Calculated properties

A neutral antimony-site vacancy (V_Sb) (site 1 of 3) in orthorhombic In3GaPSb3 in #25 (32-atom simulation cell) was studied in r2SCAN, where its net spin moment of the cell equals 0.926 μB and its largest spin moment on one atom equals 0.093 μB.